First-principles data

| formula | symmetry | method | remark | effective mass of electrons [m_e] |
|---|---|---|---|---|
| MgCd₂C₃N₆ | C2/m | DFT (LDA) | doubtful | 0.86 |
| MgBeHg2Te4 | I-42m | hybrid DFT (HSE06) | - | 0.11 |
| LiScSTe | P3m1 | DFT-PBEsol | - | 1.20 |
| Ca2MgTeO6 | C2/m | DFT (r2SCAN) | - | 0.54 |
| Rb3LaF6 | C2/m | DFT (r2SCAN) | - | 0.56 |
| Li₂HgSiSe₄ | I-42m | r2SCAN+SOC | - | 0.19 |
| Al4PAs2Sb | I-42m | DFT-PBEsol | - | 0.23 |
| Be₂ZnCdTe₄ (beryllium zinc cadmium telluride) | Pm | vdW-DF-cx | - | 0.38 |